Computed values

a-InGaZnO4 model prepared by cooling at 270 K/ps, O atom (neighbours Ga at 1.92 Å (which has 4 O), In at 2.19 Å (3 O), In at 2.34 Å (5 O), In at 2.40 Å (6 O); 2.75 Å from the defect) at an O vacancy holding one H (charge 0; as H on metal; the missing O was bonded to 2 In and 2 Zn; nearest metals Zn at 1.9 Å, In at 2.0 Å, In at 2.5 Å, Zn at 2.8 Å and In at 3.5 Å) / HSE06 on r2SCAN geometries (remark: a learned potential made the glass; this form is never the stable one in HSE06) / s contribution to the local spin moment in the PAW sphere 0.004 electrons / p-orbital spin population in the atom's PAW sphere 0.053 electrons
amorphous InGaZnO_x (In/Ga/Zn molar ratio 3/2/1), H atom (neighbours Ga at 1.76 Å (which has 2 O), In at 2.00 Å (5 O), In at 2.35 Å (5 O); nearest O at 2.55 and 2.72 Å) at an O vacancy holding one H (charge 0; as H on metal; the missing O was bonded to 2 In and 1 Ga; nearest metals Ga at 1.9 Å, In at 2.0 Å, In at 2.3 Å, Ga at 3.3 Å and Zn at 3.4 Å) / LAK on r2SCAN geometries (remark: a learned potential made the glass; it may ionize in a larger cell; this form is never the stable one in HSE06) / s contribution to the local spin moment in the PAW sphere 0.018 electrons
amorphous gallium-zinc oxide (1:2 Ga:Zn), O atom (neighbours Zn at 1.91 Å (which has 3 O), Zn at 1.93 Å (4 O), Zn at 1.98 Å (4 O), Zn at 2.02 Å (4 O); 3.24 Å from the defect) at an O vacancy (charge +1; the missing O was bonded to 4 Zn; nearest metals Zn at 1.8 Å, Zn at 2.0 Å, Zn at 2.1 Å, Ga at 2.9 Å and Zn at 3.0 Å) / HSE06 on r2SCAN geometries (remark: a learned potential made the glass; this form is never the stable one in HSE06) / s contribution to the local spin moment in the PAW sphere 0.003 electrons / p-orbital spin population in the atom's PAW sphere 0.035 electrons
amorphous InGaZnO_x (In/Ga/Zn molar ratio 2/3/1), Ga atom (neighbours O at 1.84, 1.86 and 1.92 Å; nearest metal In at 2.90 Å; 1.9 Å from the defect) with the most spin in its sphere at an O vacancy holding one H (charge 0; as H on metal; the missing O was bonded to 1 In and 2 Ga; nearest metals In at 1.8 Å, Ga at 1.9 Å, Ga at 2.4 Å, Zn at 2.8 Å and In at 3.0 Å) / DFT-r2SCAN (remark: a learned potential made the glass; this form is never the stable one in HSE06) / s contribution to the local spin moment in the PAW sphere 0.082 electrons / p-orbital spin population in the atom's PAW sphere 0.083 electrons / d-orbital spin population in the atom's PAW sphere 0.007 electrons
amorphous InGaZnO_x (In/Ga/Zn molar ratio 1/2/1), In atom (neighbours O at 2.08, 2.10, 2.15, 2.16 and 2.18 Å; nearest metal In at 3.04 Å; 2.23 Å from the defect) at an O vacancy (charge +1; the missing O was bonded to 2 In, 1 Ga and 1 Zn; nearest metals Zn at 2.1 Å, In at 2.2 Å, In at 2.3 Å, Ga at 2.5 Å and In at 3.3 Å) / LAK on r2SCAN geometries (remark: a learned potential made the glass; this form is never the stable one in HSE06) / s contribution to the local spin moment in the PAW sphere 0.008 electrons / p-orbital spin population in the atom's PAW sphere 0.005 electrons / d-orbital spin population in the atom's PAW sphere 0.004 electrons
amorphous gallium-zinc oxide (5:1 Ga:Zn), O atom (neighbours Ga at 1.83 Å (which has 4 O), Zn at 1.91 Å (4 O), Ga at 1.91 Å (4 O); 2.11 Å from the defect) at an O vacancy (charge +1; the missing O was bonded to 2 Ga and 1 Zn; nearest metals Ga at 1.6 Å, Ga at 1.7 Å, Zn at 2.2 Å, Ga at 2.9 Å and Ga at 3.2 Å) / DFT-r2SCAN (remark: a learned potential made the glass; this form is never the stable one in HSE06) / s contribution to the local spin moment in the PAW sphere 0.010 electrons / p-orbital spin population in the atom's PAW sphere 0.041 electrons
amorphous InGaZnO_x (In/Ga/Zn molar ratio 5/1/3), O atom (neighbours Ga at 1.83 Å (which has 3 O), Zn at 1.95 Å (4 O), In at 2.16 Å (6 O); 2.6 Å from the defect) at an O vacancy (charge +1; the missing O was bonded to 1 In, 1 Ga and 1 Zn; nearest metals Ga at 1.6 Å, Zn at 1.7 Å, In at 2.3 Å, Zn at 3.4 Å and In at 3.5 Å) / LAK on r2SCAN geometries (remark: a learned potential made the glass; it may ionize in a larger cell; this form is never the stable one in HSE06) / s contribution to the local spin moment in the PAW sphere 0.006 electrons / p-orbital spin population in the atom's PAW sphere 0.058 electrons
In2O3 in the amorphous phase, H atom (neighbours In at 1.86 Å (which has 5 O), In at 1.93 Å (5 O); nearest O at 2.47 and 2.51 Å) at an O vacancy holding one H (charge 0; as H on metal; the missing O was bonded to 3 In; nearest metals In at 1.6 Å, In at 2.1 Å, In at 2.4 Å, In at 3.1 Å and In at 3.8 Å) / HSE06 on r2SCAN geometries (remark: a learned potential made the glass; this form is never the stable one in HSE06) / s contribution to the local spin moment in the PAW sphere 0.003 electrons
amorphous In-Ga-Zn oxide (In:Ga:Zn = 1:3:2), O atom (neighbours Ga at 1.87 Å (which has 4 O), Zn at 1.99 Å (5 O), In at 2.13 Å (4 O); 5.29 Å from the defect) at an O vacancy (charge +1; the missing O was bonded to 2 Ga and 1 Zn; nearest metals Zn at 2.0 Å, Ga at 2.3 Å, Ga at 2.4 Å, Ga at 3.0 Å and In at 3.4 Å) / DFT-r2SCAN (remark: a learned potential made the glass; this form is never the stable one in HSE06) / s contribution to the local spin moment in the PAW sphere 0.011 electrons / p-orbital spin population in the atom's PAW sphere 0.093 electrons
amorphous InGaZnO_x (In/Ga/Zn molar ratio 4/1/1), In atom (neighbours O at 2.06, 2.11, 2.13, 2.23 and 2.25 Å; nearest metal In at 3.11 Å; 4.75 Å from the defect) at an O vacancy (charge +1; the missing O was bonded to 2 In and 1 Ga; nearest metals In at 1.5 Å, Ga at 2.6 Å, In at 2.7 Å, Zn at 3.2 Å and In at 4.7 Å) / LAK on r2SCAN geometries (remark: a learned potential made the glass; this form is never the stable one in HSE06) / s contribution to the local spin moment in the PAW sphere 0.001 electrons / p-orbital spin population in the atom's PAW sphere 0.001 electrons / d-orbital spin population in the atom's PAW sphere 0.001 electrons
amorphous indium-zinc oxide (1:2 In:Zn), In atom (neighbours O at 2.15, 2.18, 2.21, 2.25, 2.25 and 2.25 Å; nearest metal Zn at 2.98 Å; 3.53 Å from the defect) at an O vacancy (charge +1; the missing O was bonded to 2 In and 2 Zn; nearest metals In at 1.8 Å, Zn at 2.0 Å, In at 2.6 Å, Zn at 3.0 Å and Zn at 3.0 Å) / DFT-r2SCAN (remark: a learned potential made the glass; this form is never the stable one in HSE06) / s contribution to the local spin moment in the PAW sphere -0.001 electrons / p-orbital spin population in the atom's PAW sphere -0.002 electrons / d-orbital spin population in the atom's PAW sphere 0.000 electrons
amorphous gallium-zinc oxide (1:5 Ga:Zn), O atom (neighbours Zn at 1.91 Å (which has 3 O), Zn at 1.93 Å (3 O), Zn at 2.01 Å (3 O), Zn at 2.03 Å (4 O); 2.99 Å from the defect) at an O vacancy (charge +1; the missing O was bonded to 5 Zn; nearest metals Zn at 2.2 Å, Zn at 2.2 Å, Zn at 2.3 Å, Zn at 2.4 Å and Zn at 2.7 Å) / HSE06 on r2SCAN geometries (remark: a learned potential made the glass; it may ionize in a larger cell; this form is never the stable one in HSE06) / s contribution to the local spin moment in the PAW sphere 0.010 electrons / p-orbital spin population in the atom's PAW sphere 0.037 electrons
amorphous InGaZnO_x (In/Ga/Zn molar ratio 1/1/2), O atom (neighbours In at 2.14 Å (which has 4 O), In at 2.28 Å (6 O), In at 2.32 Å (5 O), In at 2.32 Å (6 O); 2.75 Å from the defect) at an O vacancy (charge +1; the missing O was bonded to 2 In and 2 Zn; nearest metals Zn at 2.0 Å, In at 2.1 Å, In at 2.3 Å, Zn at 2.5 Å and In at 3.2 Å) / HSE06 on r2SCAN geometries (remark: a learned potential made the glass; this form is never the stable one in HSE06) / s contribution to the local spin moment in the PAW sphere 0.008 electrons / p-orbital spin population in the atom's PAW sphere 0.042 electrons
amorphous InGaZnO_x (In/Ga/Zn molar ratio 3/1/1), In atom (neighbours O at 2.10, 2.11, 2.28 and 2.29 Å; nearest metal Ga at 3.21 Å; 2.12 Å from the defect) with the most spin in its sphere at an O vacancy (charge +1; the missing O was bonded to 4 In; nearest metals In at 2.1 Å, In at 2.2 Å, In at 2.6 Å, In at 2.6 Å and In at 3.7 Å) / LAK on r2SCAN geometries (remark: a learned potential made the glass; it may ionize in a larger cell; this form is never the stable one in HSE06) / s contribution to the local spin moment in the PAW sphere 0.080 electrons / p-orbital spin population in the atom's PAW sphere 0.048 electrons / d-orbital spin population in the atom's PAW sphere 0.007 electrons
amorphous indium-gallium oxide (2:1 In:Ga), H atom (neighbours In at 2.12 Å (which has 6 O); nearest O at 1.87 and 2.76 Å) with the most spin in its sphere at interstitial H (charge 0; as H on metal; nearest metals In at 2.1 Å, Ga at 2.7 Å, In at 2.8 Å, In at 3.2 Å and Ga at 3.2 Å) / HSE06 on r2SCAN geometries (remark: a learned potential made the glass; the structure isn't a minimum in HSE06; this form is never the stable one in HSE06) / s contribution to the local spin moment in the PAW sphere 0.259 electrons
amorphous InGaZnO_x (In/Ga/Zn molar ratio 2/1/1), Zn atom (neighbours O at 1.95, 1.95 and 2.14 Å; nearest metal In at 2.77 Å; 1.69 Å from the defect) with the most spin in its sphere at an O vacancy (charge +1; the missing O was bonded to 1 In, 1 Ga and 1 Zn; nearest metals Zn at 1.7 Å, Ga at 2.0 Å, In at 2.2 Å, Ga at 2.8 Å and Zn at 3.5 Å) / LAK on r2SCAN geometries (remark: a learned potential made the glass; it may ionize in a larger cell; this form is never the stable one in HSE06) / s contribution to the local spin moment in the PAW sphere 0.111 electrons / p-orbital spin population in the atom's PAW sphere 0.081 electrons / d-orbital spin population in the atom's PAW sphere -0.013 electrons
Ga2O3 in the amorphous phase, H atom (neighbours Ga at 1.69 Å (which has 4 O), Ga at 1.93 Å (3 O), Ga at 2.06 Å (3 O); nearest O at 2.42 and 2.46 Å) at an O vacancy holding one H (charge 0; as H on metal; the missing O was bonded to 3 Ga; nearest metals Ga at 1.6 Å, Ga at 1.8 Å, Ga at 2.0 Å, Ga at 3.2 Å and Ga at 3.4 Å) / HSE06 on r2SCAN geometries (remark: a learned potential made the glass; this form is never the stable one in HSE06) / s contribution to the local spin moment in the PAW sphere 0.035 electrons
amorphous In-Zn oxide (In:Zn = 2:1), O atom (neighbours In at 2.10 Å (which has 6 O), In at 2.18 Å (6 O), In at 2.23 Å (6 O); 2.8 Å from the defect) at an O vacancy (charge +1; the missing O was bonded to 3 In; nearest metals In at 2.0 Å, In at 2.1 Å, In at 2.9 Å, In at 3.2 Å and In at 3.7 Å) / LAK on r2SCAN geometries (remark: a learned potential made the glass; it may ionize in a larger cell; this form is never the stable one in HSE06) / s contribution to the local spin moment in the PAW sphere 0.007 electrons / p-orbital spin population in the atom's PAW sphere 0.038 electrons
amorphous indium-gallium oxide (3:1 In:Ga), In atom (neighbours O at 2.04, 2.14, 2.22 and 2.23 Å; nearest metal Ga at 3.17 Å; 1.97 Å from the defect) with the most spin in its sphere at an O vacancy (charge +1; the missing O was bonded to 4 In; nearest metals In at 2.0 Å, In at 2.3 Å, In at 2.6 Å, In at 3.4 Å and In at 3.9 Å) / HSE06 on r2SCAN geometries (remark: a learned potential made the glass; it may ionize in a larger cell; this form is never the stable one in HSE06) / s contribution to the local spin moment in the PAW sphere 0.077 electrons / p-orbital spin population in the atom's PAW sphere 0.060 electrons / d-orbital spin population in the atom's PAW sphere 0.010 electrons
amorphous gallium-zinc oxide (2:1 Ga:Zn), Ga atom (neighbours O at 1.83, 1.86 and 1.87 Å; nearest metal Zn at 2.64 Å; 4.53 Å from the defect) with the most spin in its sphere at an O vacancy holding one H (charge 0; as H on metal; the missing O was bonded to 2 Ga and 1 Zn; nearest metals Ga at 1.9 Å, Ga at 2.0 Å, Zn at 2.1 Å, Ga at 2.6 Å and Zn at 3.1 Å) / DFT-r2SCAN (remark: a learned potential made the glass; this form is never the stable one in HSE06) / s contribution to the local spin moment in the PAW sphere 0.111 electrons / p-orbital spin population in the atom's PAW sphere 0.111 electrons / d-orbital spin population in the atom's PAW sphere 0.007 electrons
amorphous InGaZnO_x (In/Ga/Zn molar ratio 1/4/1), Ga atom (neighbours O at 1.84, 1.85, 1.86 and 1.90 Å; nearest metal Ga at 3.13 Å; 3.4 Å from the defect) at interstitial H (charge 0; as a hydroxyl; nearest metals Ga at 2.1 Å, Ga at 2.4 Å, Zn at 2.4 Å, Ga at 2.6 Å and Ga at 3.3 Å) / HSE06 on r2SCAN geometries (remark: a learned potential made the glass; it may ionize in a larger cell; this form is never the stable one in HSE06) / s contribution to the local spin moment in the PAW sphere 0.002 electrons / p-orbital spin population in the atom's PAW sphere 0.000 electrons / d-orbital spin population in the atom's PAW sphere 0.000 electrons
amorphous In-Ga-Zn oxide (In:Ga:Zn = 1:3:6), Ga atom (neighbours O at 1.81, 1.81 and 1.81 Å; nearest metal Ga at 2.73 Å; 1.76 Å from the defect) at an O vacancy (charge +1; the missing O was bonded to 2 Ga and 1 Zn; nearest metals Ga at 1.6 Å, Ga at 1.8 Å, Zn at 2.5 Å, Ga at 3.4 Å and Zn at 3.5 Å) / LAK on r2SCAN geometries (remark: a learned potential made the glass; this form is never the stable one in HSE06) / s contribution to the local spin moment in the PAW sphere 0.027 electrons / p-orbital spin population in the atom's PAW sphere 0.073 electrons / d-orbital spin population in the atom's PAW sphere 0.015 electrons
amorphous In-Ga-Zn oxide (In:Ga:Zn = 5:1:6), O atom (neighbours Zn at 1.96 Å (which has 4 O), Zn at 1.99 Å (4 O), Zn at 2.04 Å (4 O), Zn at 2.07 Å (4 O); 2.34 Å from the defect) at interstitial H (charge 0; as H on metal; nearest metals Zn at 1.7 Å, Zn at 2.0 Å, Zn at 2.5 Å, In at 2.6 Å and Zn at 3.0 Å) / HSE06 on r2SCAN geometries (remark: a learned potential made the glass; the structure isn't a minimum in HSE06; this form is never the stable one in HSE06) / s contribution to the local spin moment in the PAW sphere 0.006 electrons / p-orbital spin population in the atom's PAW sphere 0.185 electrons
amorphous indium-zinc oxide (5:1 In:Zn), O atom (neighbours In at 2.10 Å (which has 5 O), In at 2.12 Å (5 O), In at 2.15 Å (6 O); 2.96 Å from the defect) at an O vacancy (charge +1; the missing O was bonded to 3 In; nearest metals In at 1.9 Å, In at 2.0 Å, In at 2.1 Å, In at 3.5 Å and In at 3.8 Å) / HSE06 on r2SCAN geometries (remark: a learned potential made the glass; it may ionize in a larger cell; this form is never the stable one in HSE06) / s contribution to the local spin moment in the PAW sphere 0.005 electrons / p-orbital spin population in the atom's PAW sphere 0.041 electrons